According to PBEsol on HSE06 geometries, Ga-site Cr in α-GaN (charge -1, spin 2, about C3v symmetry, nucleus: Cr with 4 N at 2.02 to 2.10 Å, part of the defect and with the most spin) (remark: not checked against measurements) has a ⁵³Cr quadrupole coupling constant of -39.2 MHz.
According to DD-PBE0 on HSE06 geometries, Ti-site Cr in anatase (TiO2) (charge 0, spin 1, about C2v symmetry, nucleus: Cr with 6 O at 1.77 to 2.06 Å, part of the defect and with the most spin) (remark: not checked against measurements) has a ⁵³Cr quadrupole coupling constant of 25.3 MHz.